| compound | symmetry | system | theory | remark | result |
|---|---|---|---|---|---|
| Sc2GeTe | R-3m | - | HISS | - | electronic DOS in a window of about ±0.4 eV centered on the Fermi energy 0.086 states/eV per atom |
| AgCu$_3$Pd$_5$Y$_9$ | Cm, no. 8 | close pair | hybrid DFT (HSE06) | - | electronic DOS in a window of about ±0.4 eV centered on the Fermi energy 0.552 states/eV per atom |
| Ge$_2$Lu$_2$Mg | P4/mbm, no. 127 | Si dopant on a Ge site (Si$_\text{Ge}$), 1 in 12 | r²SCAN+SOC | - | electronic DOS in a window of about ±0.4 eV centered on the Fermi energy 0.253 states/eV per atom |
| RuO3 | P6322 | - | DFT-LDA | - | electronic DOS in a window of about ±0.4 eV centered on the Fermi energy 0.446 states/eV per atom |
| VCo3 | Pm-3m | Ir substituting for Co, 1 in 24 | hybrid DFT (HSE06) | - | electronic DOS in a window of about ±0.4 eV centered on the Fermi energy 0.349 states/eV per atom |
| S$_4$Se$_2$Sn$_2$Ta | C2/m, no. 12 | neutral S vacancy (V$_\text{S}$) (next to 1 Sn and 2 Ta), 27-atom cell | rVV10 | - | electronic DOS in a window of about ±0.4 eV centered on the Fermi energy 0.350 states/eV per atom |
| ordered Hf$_{0.5}$Ti$_{0.5}$Se$_{1.5}$Te$_{0.5}$ | P2$_1$/m, no. 11 | neutral Se self-interstitial (Se$_\text{i}$), 24-atom cell | DFT (r2SCAN) | - | electronic DOS in a window of about ±0.4 eV centered on the Fermi energy 0.287 states/eV per atom |
| PbSi$_2$Sn$_3$ | I-4m2, no. 119 | - | hybrid DFT (HSE06) | - | electronic DOS in a window of about ±0.4 eV centered on the Fermi energy 0.048 states/eV per atom |
| PdPt$_3$Sn$_8$ | Pm-3m, no. 221 | - | DFT (PBEsol) | doubtful | electronic DOS in a window of about ±0.4 eV centered on the Fermi energy 0.423 states/eV per atom |
| WPt2 | Immm | Be substituting for Pt, 1 in 18 | hybrid DFT (HSE06) | - | electronic DOS in a window of about ±0.4 eV centered on the Fermi energy 0.400 states/eV per atom |
| MnPd7 | Fm-3m | Cu substituting for Pd (next to 12 Pd), 1 in 28 | DFT (r2SCAN) | not the ground state | electronic DOS in a window of about ±0.4 eV centered on the Fermi energy 0.902 states/eV per atom; spin polarisation of the electronic states near the Fermi level -25.49 %; largest atomic spin magnetic moment 4.221 μ_B |
| Ag$_5$NiPt$_3$ | Imm2, no. 44 | - | DFT (r2SCAN) | - | electronic DOS in a window of about ±0.4 eV centered on the Fermi energy 0.787 states/eV per atom; formation energy referenced to the I4/mmm phases of Ni$_4$Ag$_5$ and Pt$_4$Ag$_5$ -13.20 meV per atom |
| TaWMoSe6 | Cm | neutral Se vacancy (site 1 of 6), 27-atom cell | r²SCAN+rVV10 | - | electronic DOS in a window of about ±0.4 eV centered on the Fermi energy 0.380 states/eV per atom |
| C$_2$NbTaV | R3m, no. 160 | Si dopant on a C site (Si$_\text{C}$) (next to 3 Ta and 3 V), 1 in 14 | DFT (PBEsol) | - | electronic DOS in a window of about ±0.4 eV centered on the Fermi energy 0.427 states/eV per atom |
| Ba$_5$F$_2$N$_4$Nb | Amm2, no. 38 | - | DFT (PBEsol) | - | electronic DOS in a window of about ±0.4 eV centered on the Fermi energy 0.249 states/eV per atom |
| CuPY | I4$_1$md, no. 109 | Ca dopant on an Y site (Ca$_\text{Y}$), 1 in 10 | rev-vdW-DF2 | - | electronic DOS in a window of about ±0.4 eV centered on the Fermi energy 0.409 states/eV per atom |
| Nb3Ru | Pm-3n | neutral C interstitial, 32-atom cell | v2-sregTM | - | electronic DOS in a window of about ±0.4 eV centered on the Fermi energy 0.749 states/eV per atom |
| RuNi2Cu | P-6m2 | neutral Ru vacancy, 36-atom cell | r²SCAN+rVV10 | - | electronic DOS in a window of about ±0.4 eV centered on the Fermi energy 1.164 states/eV per atom |
| ordered Sn$_{0.1875}$Ge$_{0.8125}$ | Cm, no. 8 | neutral Ge vacancy (V$_\text{Ge}$) (site 6 of 13), 48-atom cell | revTPSS | - | electronic DOS in a window of about ±0.4 eV centered on the Fermi energy 0.167 states/eV per atom |
| Pd2B | Pnnm | P substituting for B, 1 in 8 | DFT (r2SCAN) | - | electronic DOS in a window of about ±0.4 eV centered on the Fermi energy 0.236 states/eV per atom |
| Ag$_3$Sr$_3$Zn$_8$ | C2/m, no. 12 | Ga dopant on a Zn site (Ga$_\text{Zn}$) (5-fold site), 1 in 16 | DFT (r2SCAN) | - | electronic DOS in a window of about ±0.4 eV centered on the Fermi energy 0.429 states/eV per atom |
| Al$_7$Ti | C2/m, no. 12 | Nb dopant on a Ti site (Nb$_\text{Ti}$), 1 in 9 | hybrid DFT (HSE06) | doubtful | electronic DOS in a window of about ±0.4 eV centered on the Fermi energy 0.397 states/eV per atom |
| Cu$_2$Pd$_7$ | P-31m, no. 162 | - | LDA (VWN) | - | electronic DOS in a window of about ±0.4 eV centered on the Fermi energy 1.372 states/eV per atom |
| Pt10GeSi4 | P-1 | Sn substituting for Si (site 2 of 2), 1 in 8 | DFT (r2SCAN) | - | electronic DOS in a window of about ±0.4 eV centered on the Fermi energy 0.213 states/eV per atom |
| Heusler Co2MnGa | Fm-3m | Pb substituting for Mn, 1 in 8 | DFT (PBEsol) | - | electronic DOS in a window of about ±0.4 eV centered on the Fermi energy 0.683 states/eV per atom; spin polarisation of the electronic states near the Fermi level 50.39 %; total magnetic moment per cell 29.57 μ_B; largest atomic spin magnetic moment 2.789 μ_B |
| Pd$_3$Se$_4$ | R-3m, no. 166 | S dopant on a Se site (S$_\text{Se}$) (site 1 of 2), 1 in 16 | HSE06+D3(BJ) | - | electronic DOS in a window of about ±0.4 eV centered on the Fermi energy 0.295 states/eV per atom |
| WMo6 | I4/mmm | Nb substituting for Mo (site 3 of 3), 16.7% Nb | DFT (PBEsol) | - | electronic DOS in a window of about ±0.4 eV centered on the Fermi energy 0.541 states/eV per atom |
| AlCo$_2$Fe | Fm-3m, no. 225 | Pt dopant on a Co site (Pt$_\text{Co}$), 1 in 16 | DFT (r2SCAN) | doubtful | electronic DOS in a window of about ±0.4 eV centered on the Fermi energy 0.270 states/eV per atom; spin polarisation of the electronic states near the Fermi level 28.10 % |
| B$_{12}$NiTa$_{17}$ | Amm2, no. 38 | - | r²SCAN+SOC | - | electronic DOS in a window of about ±0.4 eV centered on the Fermi energy 0.349 states/eV per atom |
| CaNbO$_7$Si$_2$ | C2, no. 5 | neutral interstitial H atom (H$_\text{i}$), 33-atom cell | r²SCAN+SOC | - | electronic DOS in a window of about ±0.4 eV centered on the Fermi energy 0.421 states/eV per atom |
| Co$_2$Fe$_5$NiPd$_2$ | P4/mmm, no. 123 | Cr dopant on a Fe site (Cr$_\text{Fe}$) (next to 4 Co, 4 Fe and 4 Pd), 20% Cr | AM05 | - | electronic DOS in a window of about ±0.4 eV centered on the Fermi energy 1.032 states/eV per atom; spin polarisation of the electronic states near the Fermi level -32.71 %; total magnetic moment per cell 14.19 μ_B; largest atomic spin magnetic moment 2.729 μ_B |
| TaPt2S2Se4 | Cm | neutral S vacancy (next to 2 Pt and 1 Ta), 27-atom cell | optB88-vdW | - | electronic DOS in a window of about ±0.4 eV centered on the Fermi energy 0.386 states/eV per atom |